Task: estimate the binary-encounter-Bethe (BEB) theory on G0W0 levels//ωB97X-D3(BJ) result for gaseous Cu(allyl) (name: (allyl)copper) (remark: not checked against measurements).
Answer: maximum total electron-impact ionization cross section 12.4 Å² and energy of the electron-impact ionisation cross-section maximum 84 eV

Task: estimate the binary-encounter-Bethe (BEB) theory on G0W0 levels//ωB97X-D3(BJ) result for gaseous Rh(PF3)4 (name: tetrakis(trifluorophosphine)rhodium) (remark: not checked against measurements).
Answer: maximum total electron-impact ionization cross section 29.1 Å² and energy of the electron-impact ionisation cross-section maximum 104 eV

Task: estimate the binary-encounter-Bethe (BEB) theory on G0W0 levels//ωB97X-D3(BJ) result for gaseous AuF2 (name: gold difluoride) (remark: not checked against measurements).
Answer: maximum total electron-impact ionization cross section 8.01 Å² and energy of the electron-impact ionisation cross-section maximum 101 eV

Q: What does binary-encounter-Bethe (BEB) theory on G0W0 levels//ωB97X-D3(BJ) give for gaseous Ge(NH2) (name: amidogermanium) (remark: this method missed its lab check)?
A: The maximum total electron-impact ionization cross section is 7.15 Å².

Task: estimate the binary-encounter-Bethe (BEB) theory on G0W0 levels//ωB97X-D3(BJ) result for gaseous O2CH (name: the neutral radical of the formato ligand) (remark: this method missed its lab check).
Answer: maximum total electron-impact ionization cross section 4.92 Å²

Task: estimate the binary-encounter-Bethe (BEB) theory on Hartree-Fock orbitals with an ωB97M-V threshold result for gaseous Zn(CF3) (name: (trifluoromethyl)zinc) (remark: this method missed its lab check).
Answer: maximum total electron-impact ionization cross section 7.17 Å²

Task: estimate the binary-encounter-Bethe (BEB) theory on Hartree-Fock orbitals with an ωB97M-V threshold result for gaseous Si(CF3)F (name: fluoro(trifluoromethyl)silicon) (remark: this method missed its lab check).
Answer: maximum total electron-impact ionization cross section 7.76 Å²

Q: What does binary-encounter-Bethe (BEB) theory on G0W0 levels//ωB97X-D3(BJ) give for gaseous Ni(CO)4 (name: tetracarbonylnickel) (remark: not checked against measurements)?
A: The maximum total electron-impact ionization cross section is 15.5 Å² and the energy of the electron-impact ionisation cross-section maximum is 104 eV.

Q: What does binary-encounter-Bethe (BEB) theory on G0W0 levels//ωB97X-D3(BJ) give for gaseous GaFBr2 (name: dibromofluorogallium) (remark: this method missed its lab check)?
A: The maximum total electron-impact ionization cross section is 11.4 Å².

Q: What does binary-encounter-Bethe (BEB) theory on G0W0 levels//ωB97X-D3(BJ) give for gaseous Co(NH2) (name: amidocobalt) (remark: not checked against measurements; spin-contaminated)?
A: The maximum total electron-impact ionization cross section is 7.79 Å² and the energy of the electron-impact ionisation cross-section maximum is 90 eV.

Task: estimate the binary-encounter-Bethe (BEB) theory on G0W0 levels//ωB97X-D3(BJ) result for gaseous GaCl2(Me-amd) (name: dichloro(N,N'-dimethylacetamidinato)gallium) (remark: this method missed its lab check).
Answer: maximum total electron-impact ionization cross section 24.3 Å²

Q: What does binary-encounter-Bethe (BEB) theory on G0W0 levels//ωB97X-D3(BJ) give for gaseous Co(PF3)3 (name: tris(trifluorophosphine)cobalt) (remark: not checked against measurements)?
A: The maximum total electron-impact ionization cross section is 21.9 Å² and the energy of the electron-impact ionisation cross-section maximum is 112 eV.